Computed values

Within ωB97X-D3(BJ), the gas-phase protolysis Sc(acac)3 + HCl → Sc(acac)2Cl + Hacac (Hacac: acetylacetone (enol), acac: acetylacetonate) is found to have a length of the newly formed Sc–Cl bond in the first product of 2.32 angstrom, a Mayer bond order of the new Sc-Cl bond in the first product of 0.95, a partial atomic charge (Hirshfeld) on Sc in product 1 of 0.55 e, an interatomic distance R(H-O) of the newly created bond in the second product of 1.01 angstrom and a Mayer bond order of the new H-O bond in the second product of 0.86.
the bimolecular gas-phase exchange ScBr$_3$ + TiCl$_4$ → ScBr$_2$Cl + TiBrCl$_3$ was studied in ωB97X-D3(BJ), where its length of the newly formed Sc–Cl bond in the first product equals 2.26 angstrom, its Mayer bond order of the new Sc-Cl bond in the first product equals 1.11, its partial atomic charge (Hirshfeld) on Sc in product 1 equals 0.63 e, its interatomic distance R(Ti-Br) of the newly created bond in the second product equals 2.30 angstrom, its Mayer bond order of the new Ti-Br bond in the second product equals 1.21 and its Ti Hirshfeld charge (product 2) equals 0.39 e.